LAK gives Br1 Cl1 Li2 (space group P4/mmm, tetragonal) a mixing energy relative to LiCl and LiBr in the Fm-3m structure of 16.50 meV per atom. LAK predicts that Br3 Cl1 Li4 (space group Pm-3m, cubic) has a mixing energy relative to LiCl and LiBr in the Fm-3m structure of 11.14 meV per atom. WC predicts that Br1 Cl3 Li4 (space group Pm-3m, cubic) (remark: doubtful: it includes the strain energy of another functional's geometry) has a mixing energy relative to LiCl and LiBr in the Fm-3m structure of 12.21 meV per atom.